Computed values

## V_O in a-In-Al-O (In:Al = 2:1), mean across sites, E_F at CBM, reservoir ½O₂
HSE06 (relaxed in HSE06) results
remark: a learned potential made the glass; not checked against measurements; some of its traps are shallow in r2SCAN, and may ionise in a larger cell
formation energy of the defect in the 0 charge state: 3.63 eV

## rearranged, otherwise clean β-Si₃N₄(0001) slab with HF adsorbed at an areal density of 9.3 nm⁻², removal of one surface atom as NH3(g), 1.50 nm² surface cell
rev-vdW-DF2//r²SCAN+rVV10 results
remark: not checked against measurements; a rebuilt layer, which a real surface needn't reach; an upper bound
E_removal (easiest site found, any ligands from the surface): 0.43 eV

## an O vacancy in amorphous In-Hf oxide (In:Hf = 5:1), 20 sampled sites that can trap electrons, Fermi level at the conduction band minimum
r²SCAN results
remark: a learned potential made the glass; not checked against measurements
site fraction with stable q = +2: 90 %
site fraction with stable q = 0: 10 %

## ZrCl₄ on Ge(111) whose top Ge atoms each carry one H, molecular adsorption, coverage 0.80 nm⁻²
HSE06-D3//r²SCAN+rVV10 results
remark: not checked against measurements
E_ads (negative for stable adsorption): -0.66 eV

## near-interface V_N–F complex for h-BN on single-layer WSe₂, 1.9 Å into the h-BN from interface 1
HSE06+D3(BJ) results
remark: one site in one model; includes a wider rearrangement of the stack; its depth differs with its charge; not checked against measurements
passivation reaction energy (negative if exothermic) exchanging atoms with F₂ molecules at a Fermi level at mid-gap of monolayer WSe₂: -4.46 eV
passivation reaction energy (negative if exothermic) from HF, releasing 1/2 H2 (Fermi level at mid-gap of monolayer WSe2): -1.55 eV

## clean Cu(111) surface, surface Cu atom (bonded to 9 Cu, and to Al of the adsorbate; level with the adsorbate-free surface's top heavy atom) beside intact adsorbed AlH3(NEtMe2), areal coverage of 1.14 per square nanometer
RPBE ΔSCF on r²SCAN+rVV10 geometries results
remark: its lab check passed, but had no case like this; at best metastable, as a reacted form is lower
Cu 2p3/2 core-level binding energy relative to E_F (calibrated against one experimental peak): 932.71 eV
Cu 2p3/2 core-level shift with respect to the substrate line: -0.10 eV

## a-InGaZnO₄, H atom (neighbours Ga at 1.59 Å (which has 3 O), Zn at 1.88 Å (3 O); nearest O at 2.64 and 2.76 Å) at an O vacancy with one H 3.5 Å away (charge 0; as H on metal; the missing O was bonded to 1 In, 1 Ga and 2 Zn; the metals nearest to the vacant site are Zn at 1.6 Å, Ga at 2.1 Å, Zn at 2.2 Å, Zn at 2.2 Å and Zn at 3.6 Å)
r²SCAN results
remark: a learned potential made the glass; this form is never the stable one in HSE06
s-like net spin within the atom's PAW radius: 0.001 electrons

## AlAs, beryllium-on-aluminum substitution, minimum-energy configuration at every charge state
r²SCAN results
remark: not checked against measurements
relaxation volume at charge -1, Fermi level at the top of the valence band: -10.7 Å^3
relaxation volume in charge state -1 with the Fermi level at the conduction band minimum: -7.5 Å^3
gradient of formation energy against tensile biaxial strain, (001) plane, charge -1, p-type limit (E_F at VBM): 53 meV/%
dE_f/dε (uniaxial stress ∥ [110], tensile ε > 0, q = -1, E_F = E_VBM): 26 meV/%

## beta-Ga₂O₃, vacant oxygen site adjacent to a carbon-on-oxygen substitution, O sites: CN = 4 to Ga, d_avg = 2.01 Å, and CN = 3 to Ga, d_avg = 1.87 Å, M = 0 μB (q = +2), 1 μB (q = +1), metastable at q = +1
HISS results
remark: one charge is never the lowest (negative U); one vibration describes it poorly; the host also self-traps holes; such values missed their lab check
emission bandwidth at 0 K for hole capture by a center of charge +1: 0.49 eV

## TiAlN₂ [I4₁/amd, no. 141], interstitial bromine (Brᵢ) diffusion, stable configuration: substitutional Br on the N sublattice plus the ejected N atom
RPBE on rescaled r²SCAN geometries results
remark: not checked against measurements; the small cell strains the interstitial, raising its energy; the small cell strains the saddle, raising its energy; a lower path may have been missed; by separate channels that join only at a higher energy
diffusion barrier in the (001) plane without zero-point correction: 3.66 eV
ZPE-corrected (001) in-plane migration barrier (ZPE from r2SCAN): 3.66 eV

## amorphous In-Ga-Zn oxide (In:Ga:Zn = 1:1:2), O atom (neighbours Zn at 1.87 Å (which has 3 O), Zn at 2.06 Å (4 O), In at 2.23 Å (5 O), In at 2.30 Å (5 O); 3.11 Å from the defect) at an O vacancy (charge +2; the missing O was bonded to 2 In and 2 Zn; nearest metals Zn at 2.3 Å, In at 2.3 Å, In at 2.4 Å, Zn at 2.9 Å and Zn at 3.2 Å)
LAK on r²SCAN geometries results
remark: such values missed their lab check; a learned potential made the glass; includes a lasting rearrangement of the glass
C_Q(¹⁷O): -2.39 MHz
quadrupolar asymmetry parameter η_Q: 0.47

## gas-phase dissociative ionization e⁻ + LaCl2(OSiMe3) → LaCl2⁺ + OSiMe3 + 2 e⁻
CCSD(T)//ωB97X-D3(BJ) results
remark: not checked against measurements
minimum energy thermochemically required for the reaction at 0 K: 11.81 eV